{"compound": "Si₀.₄N₀.₃₉B₀.₁₄O₀.₀₇ glass (density 2.405 g/cm³)", "method": "r2SCAN meta-GGA", "remark": "a learned potential made the glass", "static dielectric constant": 8.91}
{"compound": "Al₀.₈₂Sr₀.₁₃Zr₀.₀₅O₁.₄₆ glass", "method": "r2SCAN meta-GGA", "remark": "a learned potential made the glass", "static dielectric constant": 9.40}